Formula & Symmetry & System & Method & Mean atomic volume [Å3/atom] \\
\hline
La4 O9 Y2 & C2/m, no. 12 & spin polarisation off & DFT (r2SCAN) & 15.4 \\
Ni2Pd4Pt3 & I4mm & - & DFT (r2SCAN) & 14.2 \\
Nb3 O1 Os1 & Im$\bar{3}$, no. 204 & - & DFT (r2SCAN) & 14.8 \\
O21 Sn1 Ta3 Y8 & C2, no. 5 & - & r2SCANh & 13.3 \\
GeSi39C40 & P3m1 & - & DFT (r2SCAN) & 10.4 \\
La3Sn2 & P4/mbm & - & DFT (r2SCAN) & 33.7 \\
Cd2 Cs2 O3 & C2/m, no. 12 & - & DFT (r2SCAN) & 22.1 \\
B1 Ca2 Pd6 & Fm$\bar{3}$m, no. 225 & - & DFT (r2SCAN) & 15.9 \\